Simulation summary

Crystal; Symmetry; System; Functional; Remark; Result; lab value
(1 0 1) tetragonal scandium oxide Sc4O5 surface; #87; -; r2SCAN; -; work function 2.93 eV; -
ZrAuIn; P-62m; -; r2SCAN+rVV10; -; volume 20.4 Å³ per atom; -
monoclinic VSe2I2; #12; -; r2SCAN+rVV10; -; exfoliation energy 14.2 meV/Å²; -
cubic lanthanum yttrium oxide LaY3O6; #206; -; HSE06; -; volume 15.7 Å³ per atom; -
tetragonal MgBeSi2P4; #82; -; evGW0; -; calculated band gap 2.32 eV; -
Zr4In3C6; P63/mmc; -; r2SCAN; -; energy of formation -0.14 eV per atom; -
(0 1 0) orthorhombic barium niobium oxide BaNb2O4 surface; #57; -; the study of adsorption in HSE06 (starting from r2SCAN's structures); at this coverage; adsorption energy of H by HSE06 0.25 eV; -
trigonal Ge2As2Se5; #164; start: r²SCAN; G0W0 from r2SCAN; -; "least direct gap by G0W0 from r2SCAN 0.63 eV; excess of the least direct gap over the band gap by G0W0 from r2SCAN 0.00 eV"; -
Bi11CrF36; C2; -; r2SCAN0; -; calculated band gap 6.69 eV; -
stannite Cu2ZnGeS4; #121; -; r2SCANh; -; energy of formation -0.60 eV per atom; -
orthorhombic lithium aluminum zirconium oxide LiAlZrO4; #74; -; r2SCAN; -; volume 11.1 Å³ per atom; -
ErNiSn; Pnma; (100) surface, no spin; r2SCAN; -; work function 2.73 eV; -
SrPd4Te2; P42/mnm; (211) surface; r2SCAN; -; surface energy 0.70 J/m²; -
Ag16AlB15Se32; I-4; -; r2SCANh; -; calculated band gap 2.67 eV; -
tetragonal KIO4; #88; -; r2SCAN; -; energy of formation -0.76 eV per atom; formation enthalpy -461 kJ/mol (298 K)
GaSiSe; R-3m; -; r2SCAN; -; electronic permittivity by r2SCAN 7.93; -